DFT results

Task: estimate the r2SCAN result for Sc-doped polar orthorhombic HfO2 (Pca2₁) with Sc on 6.25% of cation sites and charge-compensating vacancies on 1.56% of O sites (on a (001) polar-phase template at -3% epitaxial strain, in its own energetically favored orientation, one Hf30Sc2O63 quasirandom configuration) (remark: not checked against measurements).
Answer: minimum pseudocubic lattice parameter 4.879 Å, intermediate pseudo-cubic cell parameter 5.083 Å and longest pseudocubic lattice constant 5.299 Å

Q: What does LDA give for monoclinic Hf0.5Zr0.5O2 (P21/c) alloyed with Sc and W at 6.25% and 3.12% of the metal sites, respectively (σ = 0, single SQS configuration, Zr15Hf14Sc2WO64) (remark: not checked against measurements)?
A: The minimum pseudocubic lattice parameter is 5.058 Å, the intermediate pseudo-cubic cell parameter is 5.152 Å and the longest pseudocubic lattice constant is 5.219 Å.